DFT results

RbPtO6I (P312, trigonal) was studied in MACE-MPA-0 (machine-learned potential), where its bulk modulus equals 44 GPa. Within r2SCAN, ordered Ta0.75Nb0.25Mo (Im-3m, cubic) is found to have a bulk modulus of 238 GPa. Within MACE-MPA-0 (machine-learned potential), Mg2RhCoSb2 (Ibam, orthorhombic) is found to have a bulk modulus of 72 GPa. Pt4NiAl4Co (Amm2) was studied in PET-OMat-S (machine-learned potential), where its bulk modulus equals 180 GPa. Within PBEsol, Sc2Ga3AlN6 (Cmmm, orthorhombic) is found to have a bulk modulus of 219 GPa. Zr2TaNb2VN2 (I4mm) was studied in SevenNet-l3i5 (machine-learned potential), where its bulk modulus equals 196 GPa. Cr2In4Se7S (Cm) was studied in PET-OMat-S (machine-learned potential), where its bulk modulus equals 47 GPa. Hf4Ru5Sn (P4/mmm, tetragonal) was studied in PBEsol, where its bulk modulus equals 213 GPa. Within optB88-vdW, LaScNi2Sn2 (P-3m1, trigonal) is found to have a bulk modulus of 89 GPa. Within HSE06, Rb2PdSe2 (Immm, orthorhombic) is found to have a bulk modulus of 28 GPa. Within PBEsol, Yb2Ni4As3P (Amm2, orthorhombic) (remark: doubtful: it relaxed to a cell whose proportions differ from the given one's by over 8%) is found to have a bulk modulus of 120 GPa. Within PBEsol, Ca3Ni4Si4N3 (I4/mmm, tetragonal) is found to have a bulk modulus of 131 GPa. Rb2PdO2 (Immm, orthorhombic) was studied in PBEsol, where its bulk modulus equals 59 GPa. Within PET-OMat-S (machine-learned potential), Ca3NiIn3Ge2 (P-62m) is found to have a bulk modulus of 50 GPa. Mn9Fe3Co2Ge2 (Pm) was studied in MACE-MPA-0 (machine-learned potential), where its bulk modulus equals 120 GPa. Within r2SCAN, LaCuSTe (P2_1/c, monoclinic) is found to have a bulk modulus of 65 GPa. Si4AsN3O2 (P1, triclinic) was studied in SevenNet-0 (machine-learned potential), where its bulk modulus equals 82 GPa. Within SevenNet-0 (machine-learned potential), PtAg3HgCu3 (Pmmm) is found to have a bulk modulus of 111 GPa. Within PET-OMAD-S (machine-learned potential), CuAg3Ga2Al2Te8 (C2) is found to have a bulk modulus of 49 GPa. MgCd3Ti4N8 (P1, triclinic) was studied in PET-OMat-S+D3(BJ) (machine-learned potential), where its bulk modulus equals 143 GPa. Within MACE-MPA-0 (machine-learned potential), Mg8Zn2S8TeSe (Cm, monoclinic) is found to have a bulk modulus of 53 GPa. Within PET-OMat-S (machine-learned potential), Ru5NiIr5Co (Imm2, orthorhombic) is found to have a bulk modulus of 278 GPa. Within PBEsol, HgZn2S2Se (P3m1) is found to have a bulk modulus of 66 GPa. In2Al2Se3Te (Pm, monoclinic) was studied in MACE-MPA-0+D3(BJ) (machine-learned potential), where its bulk modulus equals 20 GPa. MgHgZn2Te3Se (P1, triclinic) was studied in r2SCAN, where its bulk modulus equals 46 GPa. Within PBEsol, Hf5Zr3N8O4 (Imm2) (remark: doubtful: it relaxed to a cell whose proportions differ from the given one's by over 8%) is found to have a bulk modulus of 162 GPa. HfScMn4Al8 (P4/mmm, tetragonal) was studied in rVV10, where its bulk modulus equals 116 GPa. Within PBEsol, SrMgGa4 (P6/mmm) is found to have a bulk modulus of 47 GPa. Within rVV10, TaSn3S4Se4 (Pm, monoclinic) is found to have a bulk modulus of 34 GPa. Within PET-OMat-S (machine-learned potential), SrZnGa3 (Fmm2, orthorhombic) is found to have a bulk modulus of 43 GPa. PdAgS4 (P2/c, monoclinic) was studied in MACE-MPA-0 (machine-learned potential) (remark: doubtful: it relaxed to a cell whose proportions differ from the given one's by over 8%), where its bulk modulus equals 36 GPa. Within PBEsol, Mg2CdZn2Se5 (Imm2, orthorhombic) is found to have a bulk modulus of 55 GPa.